{"formula": "HfMg3N6Ti2", "sg": "C2/m", "xc": "DFT-LDA", "harmonic mean of the directional hole effective masses [m0]": 0.411}
{"formula": "Au6Ba2PdSi (11-20) surface", "sg": "R-3m", "case": "9.9 Å thin film", "xc": "r2SCAN+SOC", "work function Φ [eV]": 4.03}